{"formula": "the aqueous equilibrium [MoO3(OH)]⁻ + C6H6O ⇌ [MoO3(C6H5O)]⁻ + H2O", "case": "ligand, in any protonation state: phenolate", "xc": "ωB97M-V/SMD//B3LYP-D4 with 12 explicit outer waters plus a DLPNO-CCSD(T) correction found without them", "remark": "not checked against measurements, and ωB97M-V/SMD's mean absolute error on binding constants is 1.8 log units", "log10 of the equilibrium constant at 25 °C": 0.5}
{"formula": "the aqueous equilibrium [Sn(OH)4(H2O)2] + HSO4⁻ + H⁺ ⇌ [Sn(SO4)(OH)2(H2O)3] + H2O", "case": "ligand, in any protonation state: sulfate", "xc": "r2SCAN-D4/SMD//B3LYP-D4 with no outer waters and a literature proton hydration energy", "remark": "not checked against measurements, and ωB97M-V/SMD's mean absolute error on binding constants is 8.1 log units", "log10 of the equilibrium constant at 25 °C": 4.7}
{"formula": "aqueous ligand substitution [Ge(OH)4] + C3H6O3 → [Ge(C3H4O3)(OH)2(H2O)] + H2O", "case": "ligand, in any protonation state: L-lactate", "xc": "PBE0-D3(BJ)/SMD//B3LYP-D4 with 12 explicit outer waters", "remark": "not checked against measurements, and ωB97M-V/SMD's mean absolute error on binding constants is 1.8 log units", "log10 of the equilibrium constant at 25 °C": 4.9}
{"formula": "the aqueous equilibrium [Sb(OH)6]⁻ + HF ⇌ [SbF(OH)5]⁻ + H2O", "xc": "ωB97M-V/SMD//B3LYP-D4 with no outer waters", "remark": "not checked against measurements, and ωB97M-V/SMD's mean absolute error on binding constants is 8.1 log units", "log10 of the equilibrium constant at 25 °C": 8.5, "standard Gibbs energy of reaction at 25 °C [kJ/mol]": -48.6}
{"formula": "aqueous equilibrium [Hf(OH)2(H2O)6]²⁺ + NO3⁻ + H⁺ ⇌ [Hf(NO3)(OH)(H2O)5]²⁺ + 2 H2O", "case": "ligand, in any protonation state: nitrate", "xc": "ωB97M-V/SMD//B3LYP-D4 with no outer waters and a literature proton hydration energy", "remark": "not checked against measurements, and ωB97M-V/SMD's mean absolute error on binding constants is 8.1 log units", "log10 of the equilibrium constant at 25 °C": 1.2, "standard Gibbs energy of reaction at 25 °C [kJ/mol]": -6.7}
{"formula": "aqueous-phase conversion of [TaO(OH)4(H2O)]⁻ to [Ta(C2H3O2)(OH)5]⁻ by C2H4O2 with release of H2O", "case": "ligand, in any protonation state: acetate", "xc": "PBE0-D3(BJ)/SMD//B3LYP-D4 with 12 explicit outer waters", "remark": "not checked against measurements, and ωB97M-V/SMD's mean absolute error on binding constants is 1.8 log units", "log10 of the equilibrium constant at 25 °C": 5.3}
{"formula": "uptake of one C3H7NO2 molecule by [Zr(OH)4(H2O)2](aq) to produce [Zr(C3H6NO2)(OH)3(H2O)](aq) with loss of 2 H2O", "case": "ligand, in any protonation state: L-alaninate", "xc": "DLPNO-CCSD(T)/CBS//B3LYP-D4 plus ωB97M-V/SMD solvation with no outer waters", "remark": "not checked against measurements, and ωB97M-V/SMD's mean absolute error on binding constants is 8.1 log units", "log10 of the equilibrium constant at 25 °C": 7.1}
{"formula": "aqueous ligand substitution [Ru(OH)4(H2O)2] + H2O2 → [Ru(HO2)(OH)3(H2O)2] + H2O", "case": "ligand, in any protonation state: peroxide", "xc": "r2SCAN-D4/SMD//B3LYP-D4 with no outer waters", "remark": "not checked against measurements, and ωB97M-V/SMD's mean absolute error on binding constants is 8.1 log units", "log10 of the equilibrium constant at 25 °C": 6.9}
{"formula": "uptake of one C6H6O2 molecule by [WO2(OH)2(H2O)2](aq) to produce [WO(C6H4O2)(OH)2(H2O)](aq) with loss of 2 H2O", "case": "ligand, in any protonation state: catecholate", "xc": "r2SCAN-D4/SMD//B3LYP-D4 with no outer waters", "remark": "not checked against measurements, and ωB97M-V/SMD's mean absolute error on binding constants is 8.1 log units", "log10 of the equilibrium constant at 25 °C": 4.6}
{"formula": "conversion of [GeF5(OH)]²⁻ and HF to [GeF6]²⁻ and H2O in the aqueous phase", "xc": "ωB97M-V/SMD//B3LYP-D4 with no outer waters", "remark": "not checked against measurements, and ωB97M-V/SMD's mean absolute error on binding constants is 8.1 log units", "log10 of the equilibrium constant at 25 °C": 8.4, "standard Gibbs energy of reaction at 25 °C [kJ/mol]": -48.0}
{"formula": "aqueous ligand substitution [TaO(C2H4NO2)(OH)2(H2O)] + C2H5NO2 → [TaO(C2H4NO2)2(OH)(H2O)] + H2O", "case": "ligand, in any protonation state: glycinate", "xc": "r2SCAN-D4/SMD//B3LYP-D4 with 12 explicit outer waters", "remark": "not checked against measurements, and ωB97M-V/SMD's mean absolute error on binding constants is 1.8 log units", "log10 of the equilibrium constant at 25 °C": -1.8}
{"formula": "aqueous ligand substitution [RuO(OH)4] + H2O2 → [RuO(O2)(OH)2(H2O)] + H2O", "case": "ligand, in any protonation state: peroxide", "xc": "r2SCAN-D4/SMD//B3LYP-D4 with no outer waters", "remark": "not checked against measurements, and ωB97M-V/SMD's mean absolute error on binding constants is 8.1 log units; a ligand is largely a radical, so the oxidation state is only formal", "log10 of the equilibrium constant at 25 °C": -1.0}
{"formula": "[WO(C2O4)(OH)2(H2O)](aq) + C2H2O4 ⇌ [WO2(C2HO4)(C2H2O4)(OH)(H2O)](aq)", "case": "ligand, in any protonation state: oxalate", "xc": "LC-ωPBE-D3(BJ)/SMD//B3LYP-D4 with no outer waters", "remark": "not checked against measurements, and ωB97M-V/SMD's mean absolute error on binding constants is 8.1 log units", "log10 of the equilibrium constant at 25 °C": -7.8}
{"formula": "aqueous ligand substitution [WO(OH)3(H2O)2] + HF → [WOF(OH)2(H2O)2] + H2O", "xc": "PBE0-D3(BJ)/SMD//B3LYP-D4 with no outer waters", "remark": "not checked against measurements, and ωB97M-V/SMD's mean absolute error on binding constants is 8.1 log units", "log10 of the equilibrium constant at 25 °C": 7.5}
{"formula": "aqueous ligand substitution [HfF3(OH)(H2O)2] + HF → [HfF4(H2O)2] + H2O", "xc": "r2SCAN-D4/SMD//B3LYP-D4 with no outer waters", "remark": "not checked against measurements, and ωB97M-V/SMD's mean absolute error on binding constants is 8.1 log units", "log10 of the equilibrium constant at 25 °C": 10.7}
{"formula": "the aqueous equilibrium [TiOF3(OH)]²⁻ + HF ⇌ [TiOF4]²⁻ + H2O", "xc": "ωB97M-V/C-PCM//B3LYP-D4 with no outer waters", "remark": "not checked against measurements, and ωB97M-V/SMD's mean absolute error on binding constants is 8.1 log units", "log10 of the equilibrium constant at 25 °C": 12.1}